crystal; space group; theory; calculated band gap [eV]; observed
CdS; P63mc; r2SCAN; 1.58; CdS (sphalerite, F-43m): band gap 2.42 eV (298 K)
Pd9Sn2Ta; P4/mmm, no. 123; r2SCAN; 0.00; -